First-principles data

1. Se (space group P3121): r2SCAN (remark: doubtful: it relaxed to a cell whose proportions differ from the given one's by over 8%) bulk modulus 14 GPa [expt.: bulk modulus 9.1 GPa (hexagonal, 298 K)]
2. LaO6Sc3 (space group R3): MACE-MPA-0 (machine-learned potential) bulk modulus 136 GPa
3. AgAuCu2 (space group P4/mmm): PET-OMAD-S (machine-learned potential) bulk modulus 143 GPa
4. HgCdC2O6 (space group R-3): MACE-MPA-0 (machine-learned potential) bulk modulus 80 GPa
5. Ca3OPb (space group Pm-3m), using the Ba3PbO cell parameters: PBE bulk modulus 4 GPa
6. O6PbSn2Sr (space group P4/mmm): PBEsol bulk modulus 160 GPa
7. CP5Zr6 (space group C2/m): SevenNet-l3i5 (machine-learned potential) bulk modulus 135 GPa
8. GeIr6Si2 (space group P-6): PET-OMAD-S (machine-learned potential) bulk modulus 251 GPa
9. ordered Si0.1Ge0.9 (space group Imm2): SevenNet-l3i5 (machine-learned potential) bulk modulus 65 GPa
10. ordered HgS0.5Se0.5 (space group P3m1): PBEsol bulk modulus 55 GPa
11. O3SeSn2 (space group R-3m): WC bulk modulus 75 GPa
12. EuO2SZr (space group P4/mmm): MACE-MPA-0 (machine-learned potential) bulk modulus 83 GPa
13. InGaSe2 (space group P-6m2): PBE+D4 bulk modulus 26 GPa
14. C3PbSi2 (space group I-4m2): PET-OMat-S (machine-learned potential) bulk modulus 163 GPa
15. CoSiV (space group F-43m): SevenNet-l3i5 (machine-learned potential) bulk modulus 222 GPa
16. Au (space group Fm-3m): optB88-vdW bulk modulus 143 GPa [expt.: bulk modulus 171 GPa (isothermal)]
17. AgCo2Cu (space group P3m1): EAM (force field) bulk modulus 137 GPa
18. BiGe2SbTe5 (space group P1), P1-ordered, unlike-pair fraction 56%: PET-OMat-S (machine-learned potential) bulk modulus 19 GPa
19. rock-salt HfN (space group Fm-3m): PBE bulk modulus 272 GPa [expt.: bulk modulus 260 GPa]
20. CuPt-ordered InP0.5As0.5: PBEsol bulk modulus 60 GPa
21. Mn6Zn2CSe (space group P4/mmm): MACE-MPA-0 (machine-learned potential) bulk modulus 96 GPa
22. α-cristobalite GeO2 (space group P41212): PET-OMat-S+D3(BJ) (machine-learned potential) bulk modulus 23 GPa [expt.: GeO2 (rutile structure, P42/mnm): bulk modulus 257.6 GPa (298 K, adiabatic)]
23. Ni (space group Fm-3m): PBE bulk modulus 197 GPa [expt.: bulk modulus 186 GPa (300 K)]
24. ordered Ta0.5Nb0.5O2 (space group Cmmm): SevenNet-l3i5 (machine-learned potential) bulk modulus 221 GPa